Calculated properties

RPBE predicts that NbN (space group Fm-3m) (in hydrostatic tension) (remark: in r2SCAN the structure is unstable, or nearly so, even before it's strained) has a hydrostatic tensile stress (at 0.8% mean linear strain) of 6.64 GPa, a hydrostatic tensile stress (at 2% mean linear strain) of 15.2 GPa, a hydrostatic tensile stress (at 4% mean linear strain) of 26.5 GPa, a hydrostatic tensile stress (at 6% mean linear strain) of 34.6 GPa, a hydrostatic tensile stress (at 8% mean linear strain) of 40.2 GPa and a hydrostatic tensile stress (at 10% mean linear strain) of 43.9 GPa.
GGA-PBEsol predicts that cubic Al₃Sc (space group Pm3̄m) (L12, hydrostatic tensile loading) (remark: past the first instability in r2SCAN) has a hydrostatic tensile stress (at 12% mean linear strain) of 14.8 GPa, a hydrostatic tensile stress (at 14% mean linear strain) of 15.1 GPa, a hydrostatic tensile stress (at 16% mean linear strain) of 15.2 GPa, a hydrostatic tensile stress (at 18% mean linear strain) of 15.0 GPa and a hydrostatic tensile stress (at 20% mean linear strain) of 14.7 GPa.
RPBE gives rhombohedral GeTe (space group R3m) (polar rhombohedral structure, in hydrostatic tension) a hydrostatic tensile stress (at 3.8% mean linear strain) of 0.82 GPa and a hydrostatic tensile stress (at 4% mean linear strain) of 0.80 GPa.
r²SCAN predicts that tetragonal TiAl (space group P4/mmm) (L1_0 phase, triaxial tension with equal principal stresses) (remark: run without spin, though a magnetic state lies lower at the highest stress) has a hydrostatic tensile stress (at 0.8% mean linear strain) of 2.76 GPa, a hydrostatic tensile stress (at 2% mean linear strain) of 6.40 GPa, a hydrostatic tensile stress (at 4% mean linear strain) of 11.3 GPa, a hydrostatic tensile stress (at 6% mean linear strain) of 15.0 GPa, a hydrostatic tensile stress (at 8% mean linear strain) of 17.7 GPa and a hydrostatic tensile stress (at 10% mean linear strain) of 19.5 GPa.